First-principles data

a-SiO₂ with an OH site density of 4.1 sites/nm², MoF6 adsorbed on a full inhibitor layer of trimethoxy(propyl)silane (bound by Si(nPr)(OMe)3 + H* → SiC5H13O2* + CH4O; 2.8 per nm²), 1.45 nm² supercell / optB88-vdW//r2SCAN+rVV10 (remark: not checked against measurements; one patch of a glass that a learned potential made; the slab has a lower form) / molecular adsorption energy (negative if bound) -0.38 eV
a-Al₂O₃ with an OH site density of 7.2 sites/nm², H2 adsorbed on a full inhibitor layer of (dimethylamino)trimethylsilane (bound by SiMe3(NMe2) + H* → SiC3H9* + C2H7N; 2.7 per nm²), 1.11 nm² supercell / HSE06-D3(BJ)//r2SCAN+rVV10 (remark: r2SCAN+rVV10 missed its lab check on layers' densities and losses; one patch of a glass that a learned potential made; the slab has a lower form) / molecular adsorption energy (negative if bound) -0.14 eV